r2SCAN gives GaAs doped to 10^17.65 cm⁻³ with zinc and grown at 800 °C with the anion chemical potential a fraction 1 of the way from the anion-poor to the anion-rich limit (remark: in holes, at the solubility limit) a base-10 logarithm of the doping limit per cm³ of 20.22.